First-principles data

## B4 zinc(II) oxide, vacancy-sodium pair (VO–NaZn), charge 0, spin 1/2, about Cs symmetry, nucleus: O with 4 Zn at 1.93 to 1.99 Å, 1.93 Å from the atom with the most spin, mean of 2 alike
HSE results
remark: this charge is never the stable one
¹⁷O principal hyperfine coupling constant (smallest in magnitude): -19.2 MHz
¹⁷O principal hyperfine coupling constant (middle by magnitude): -19.4 MHz
principal component of A(¹⁷O) with the largest absolute value: -34.2 MHz
core correction A1c to the ¹⁷O Fermi-contact hyperfine coupling: 3.72 MHz

## β-Ga2O3 (space group C2/m), Mg on Ga's site next to Mg on Ga's site, charge 0, spin 1, on the Ga site with 4 O at a mean 1.84 Å and the Ga site with 6 O at a mean 2.00 Å, about C1 symmetry, nucleus: O with 1 Ga at 1.88 Å and 2 Mg at 1.97 to 2.08 Å, with the most spin
HSE results
¹⁷O principal hyperfine coupling constant (smallest in magnitude): 31.7 MHz
¹⁷O principal hyperfine coupling constant (middle by magnitude): 32.9 MHz
principal component of A(¹⁷O) with the largest absolute value: -149 MHz
core correction A1c to the ¹⁷O Fermi-contact hyperfine coupling: 51.3 MHz

## α-quartz silicon dioxide (space group P3_221), rhenium replacing silicon (ReSi), charge +1, spin 1, about C2 symmetry, nucleus: O with 2 Si at 1.60 to 1.62 Å, 4.14 Å from the atom with the most spin, mean of 2 alike
HSE results
¹⁷O principal hyperfine coupling constant (smallest in magnitude): -0.42 MHz
¹⁷O principal hyperfine coupling constant (middle by magnitude): -0.52 MHz
principal component of A(¹⁷O) with the largest absolute value: -1.29 MHz
core correction A1c to the ¹⁷O Fermi-contact hyperfine coupling: 0.08 MHz

## cubic Y2O3 (space group Ia-3), Ge on Y's site next to a vacancy of O, charge 0, spin 1/2, on the Y site with 6 O at a mean 2.28 Å, about C1 symmetry, nucleus: O with 3 Y at 2.14 to 2.23 Å, 3.0 Å from the atom with the most spin
HSE results
remark: this charge is never the stable one
¹⁷O principal hyperfine coupling constant (smallest in magnitude): -24.4 MHz
¹⁷O principal hyperfine coupling constant (middle by magnitude): -24.6 MHz
principal component of A(¹⁷O) with the largest absolute value: -42.1 MHz
core correction A1c to the ¹⁷O Fermi-contact hyperfine coupling: 4.43 MHz

## alpha-aluminium oxide, nickel interstitial (Ni_i), charge -1, spin 1/2, about C1 symmetry, nucleus: O with 3 Al at 1.82 to 1.90 Å and 1 Ni at 1.97 Å, 1.97 Å from the atom with the most spin
HSE results
remark: this charge is never the stable one
¹⁷O principal hyperfine coupling constant (smallest in magnitude): -159 MHz
¹⁷O principal hyperfine coupling constant (middle by magnitude): -160 MHz
principal component of A(¹⁷O) with the largest absolute value: -221 MHz
core correction A1c to the ¹⁷O Fermi-contact hyperfine coupling: 14.7 MHz

## HfSiO4 (space group I41/amd), Ni on Hf's site, charge 0, spin 1, about C1 symmetry, nucleus: O with 1 Si at 1.61 Å, 1 Ni at 2.04 Å and 1 Hf at 2.21 Å, 2.04 Å from the atom with the most spin
HSE results
¹⁷O principal hyperfine coupling constant (smallest in magnitude): -22.2 MHz
¹⁷O principal hyperfine coupling constant (middle by magnitude): -22.4 MHz
principal component of A(¹⁷O) with the largest absolute value: -32.3 MHz
core correction A1c to the ¹⁷O Fermi-contact hyperfine coupling: 1.61 MHz

## HfO2 (space group Pca21), Sr on Hf's site next to Y on Hf's site, charge 0, spin 1/2, about C1 symmetry, nucleus: O with 3 Hf at 2.06 to 2.22 Å and 1 O at 2.33 Å, 2.33 Å from the atom with the most spin
HSE results
remark: a lower, rearranged state exists; the electron may be partly the host's own
¹⁷O principal hyperfine coupling constant (smallest in magnitude): -3.82 MHz
¹⁷O principal hyperfine coupling constant (middle by magnitude): -4.51 MHz
principal component of A(¹⁷O) with the largest absolute value: -118 MHz
core correction A1c to the ¹⁷O Fermi-contact hyperfine coupling: 32.3 MHz

## rutile (titania), fluorine-fluorine pair (FO–FO), charge +1, spin 1/2, about C1 symmetry, nucleus: O with 3 Ti at 1.86 to 2.04 Å, 2.04 Å from the atom with the most spin
HSE results
remark: this charge is never the stable one
¹⁷O principal hyperfine coupling constant (smallest in magnitude): 0.69 MHz
¹⁷O principal hyperfine coupling constant (middle by magnitude): 7.42 MHz
principal component of A(¹⁷O) with the largest absolute value: 8.65 MHz
core correction A1c to the ¹⁷O Fermi-contact hyperfine coupling: -0.93 MHz